Calculated properties

[PBEsol] MoW2O9 (Cmmm), (001) plane strained biaxially by -2%: longest distance from O to its first shell of neighbours = 1.906 Å, strain normal to the (001) plane = 0.233 %
[PBEsol] ordered MgGa0.5Al1.5O4 (Cm), uniaxial [010] strain of -2.4%: longest distance from O to its first shell of neighbours = 2.107 Å, mean transverse strain = 0.908 %
[PBEsol] TaAlN2O (C2/m), (001) plane strained biaxially by +0.8%: longest distance from O to its first shell of neighbours = 1.977 Å, strain normal to the (001) plane = -0.350 %
[PBE] V3CrO8 (C2/m), +3% biaxial strain in the (100) plane: longest distance from O to its first shell of neighbours = 1.981 Å, strain normal to the (100) plane = -3.561 %
[PBEsol] BiAgZn2O4 (Pmc21), (001) plane strained biaxially by +1.5%: longest distance from O to its first shell of neighbours = 2.160 Å, strain normal to the (001) plane = -0.971 %
[r2SCAN] TiHfPbCaO6 (Pm), under 6 GPa pressure (remark: doubtful: the cells may differ in a second way, such as a distortion that only some of them made, so their differences needn't come from the stated change): longest distance from O to its first shell of neighbours = 2.192 Å, change in volume = -4.924 %
[PBE] SnWO5 (Pmn21): longest distance from O to its first shell of neighbours = 2.089 Å
[PBE] Ti2Sr2O3Se3 (Cmmm), under 3 GPa pressure: longest distance from O to its first shell of neighbours = 1.941 Å, change in volume = -3.122 %
[PBEsol] ordered Ge0.5Si0.5O2 (Cmmm), (001) plane strained biaxially by -1%: longest distance from O to its first shell of neighbours = 1.904 Å, strain normal to the (001) plane = 0.611 %
[PBEsol] ordered SrHf0.5Ti0.5O3 (Pmm2), uniaxial [010] strain of -1%: longest distance from O to its first shell of neighbours = 2.075 Å, mean transverse strain = 0.281 %
[LDA] SnSi2O6 (C2), under 8 GPa pressure: longest distance from O to its first shell of neighbours = 1.648 Å, change in volume = -19.62 %
[PBE] Hf3SiO8 (C2/m), (010) plane strained biaxially by +1%: longest distance from O to its first shell of neighbours = 2.108 Å, strain normal to the (010) plane = -0.569 %
[PBEsol] HfCe2O6 (Immm): longest distance from O to its first shell of neighbours = 2.819 Å
[PBEsol] wolframite-type ScTaO4 (P2/c), -0.8% biaxial strain in the (100) plane: longest distance from O to its first shell of neighbours = 2.160 Å, strain normal to the (100) plane = 0.869 %
[PBEsol] perovskite-type NbRbO3 (Amm2), (001) plane strained biaxially by -3%: longest distance from O to its first shell of neighbours = 1.954 Å, strain normal to the (001) plane = 2.155 %
[PBE] goethite (HFeO2), (001) plane strained biaxially by +1.5% (remark: not the ground state): longest distance from O to its first shell of neighbours = 1.997 Å, strain normal to the (001) plane = -0.428 %